Computed values

SnAl$_{2}$GaLa$_{2}$ (Imm2) was studied in PET-MAD-S 1.6 (machine-learned potential), where its energy relative to the P-6m2 order with 25% unlike pairs equals -26.45 meV/atom.